First-principles data

| Crystal | System | Method | Remark | Result |
|---|---|---|---|---|
| dimerized Si(100) (2×1) fully covered by NH₂/H pairs, one per dimer, with the NH₂ groups in line along one side of the row | Cl atom (in Cl3Hf; bonded to Hf; one of 3 alike) of the adsorbed product of the step N-H* + HfCl4 → N-HfCl3* + HCl, coverage = 0.85/nm2 | PBEsol ΔSCF on r2SCAN+rVV10 geometries | its lab check passed, but had no case like this; the product may have lower forms | Cl 2p3/2 core-level binding energy (CLBE, from the surface's pre-adsorption vacuum level, aligned to one measured peak) 202.60 eV |
| amorphous HfO₂ with 6.7 OH groups/nm² | Cl atom (in Cl4MoO; bonded to Mo, and to Hf of the surface) of reacted MoOCl4 (split into Cl3MoO (on O) and Cl (on Hf)), coverage = 0.84/nm2 | PBEsol ΔSCF on r2SCAN+rVV10 geometries | its lab check passed, but had no case like this; one small patch, and a learned potential made the glass; other products may be lower | Cl 2p3/2 core-level binding energy (CLBE, from the surface's pre-adsorption vacuum level, aligned to one measured peak) 202.83 eV |
| amorphous SiO2 with 4.1 OH per nm² | Cl atom (bonded to Hf; accepting an H bond from O; one of 4 alike) of intact adsorbed HfCl4, coverage 0.69 per nm² | PBEsol ΔSCF on r2SCAN+rVV10 geometries | its lab check passed, but had no case like this; one small patch, and a learned potential made the glass; the surface is metastable, as it has a lower form | Cl 2p3/2 core-level binding energy (CLBE, from the surface's pre-adsorption vacuum level, aligned to one measured peak) 204.16 eV |
| β-Si₃N₄(0001) slab terminated by 6.0 NH₂ and 6.0 NH per square nanometer of surface | Cl atom (bonded to Ge; Cl-Ge 2.37 Å; one of 2 alike) of intact adsorbed GeCl4, coverage = 0.67/nm2 | PBEsol ΔSCF on r2SCAN+rVV10 geometries | its lab check passed, but had no case like this; a bond of the surface opens | Cl 2p3/2 core-level binding energy (CLBE, from the surface's pre-adsorption vacuum level, aligned to one measured peak) 201.67 eV |
| Ir(111), with a quarter layer of O in fcc hollows (2×2) | Cl atom (bonded to Ir of the surface) of adsorbed atomic Cl, coverage 0.98 per nm² | r2SCAN ΔSCF on r2SCAN+rVV10 geometries | - | binding energy of the Cl 2p3/2 photoemission line (zero at the Fermi level, calibrated using one measured line) 196.82 eV |
| Al₂O₃(0001) (α phase, clean surface) | Cl atom (bonded to Si; one of 4 alike) of intact adsorbed Si2Cl6, coverage = 0.73/nm2 | HSE06 ΔSCF on r2SCAN+rVV10 geometries | its lab check passed, but had no case like this; at best metastable, as a reacted form is lower | Cl 2p3/2 core-level binding energy (CLBE, from the surface's pre-adsorption vacuum level, aligned to one measured peak) 206.25 eV |
| uncovered (0001) face of ruthenium | Cl atom (bonded to Zr, and to Ru of the surface; one of 2 alike) of intact adsorbed ZrCl4, coverage = 0.99/nm2 | r2SCAN ΔSCF on r2SCAN+rVV10 geometries | its lab check passed, but had no case like this | binding energy of the Cl 2p3/2 photoemission line (zero at the Fermi level, calibrated using one measured line) 198.62 eV |
| O(2×1)/Mo(110) with threefold-hollow adsorption at θ_O = 0.5 | Cl atom (in Cl3Ti; bonded to Ti) of the adsorbed product of the step TiCl4 → TiCl3* + Cl*, coverage = 0.89/nm2 | PBEsol ΔSCF on r2SCAN+rVV10 geometries | its lab check passed, but had no case like this; the product may have lower forms | binding energy of the Cl 2p3/2 photoemission line (zero at the Fermi level, calibrated using one measured line) 198.37 eV |